MoOI$_{2}$* on tetragonal MoSi$_{2}$(110) (Mo/Si termination) | detailed balance with unit sticking on rev-vdW-DF2 (remark: this method missed its lab check on binding energies) | log10 of the desorption rate constant in s⁻¹ (200 °C) -35.8 | log10 of the desorption rate constant in s⁻¹ (300 °C) -26.2 | log10 of the desorption rate constant in s⁻¹ (400 °C) -19.4
CH$_{2}$NH on the Al-terminated (110) surface of D0₂₃ ZrAl$_{3}$ | detailed balance with unit sticking on RPBE//rev-vdW-DF2 (remark: the same calculation in rev-vdW-DF2 missed its lab check on binding energies) | log10 of the desorption rate constant in s⁻¹ (200 °C) 6.9 | log10 of the desorption rate constant in s⁻¹ (300 °C) 8.8 | log10 of the desorption rate constant in s⁻¹ (400 °C) 10.1
CH$_{3}$* on Al/Cu-terminated η2-CuAl(001), Miller indices in the b < c < a setting | detailed balance with unit sticking on RPBE//rev-vdW-DF2 (remark: the same calculation in rev-vdW-DF2 missed its lab check on binding energies) | log10 of the desorption rate constant in s⁻¹ (200 °C) -5.4 | log10 of the desorption rate constant in s⁻¹ (300 °C) -1.8 | log10 of the desorption rate constant in s⁻¹ (400 °C) 0.8
AlHCl$_{2}$ adsorbed on the Al-terminated Ni$_{2}$Al$_{3}$(10-11) surface | detailed balance with unit sticking on rev-vdW-DF2 (remark: this method missed its lab check on binding energies) | log10 of the desorption rate constant in s⁻¹ (200 °C) -7.8 | log10 of the desorption rate constant in s⁻¹ (300 °C) -3.5 | log10 of the desorption rate constant in s⁻¹ (400 °C) -0.6